First-principles data

Q: What does RPBE//r2SCAN+rVV10 give for the removal of one surface atom as SiF2(g) on mixed H/F-terminated Si(110), made from the one-H-per-top-Si-atom surface by replacing 4.8 H per nm² with F (1.25 nm² cell) (remark: not checked against measurements; an upper bound)?
A: The ΔE_removal at the most favorable site found, with any ligands drawn from the surface is 3.45 eV.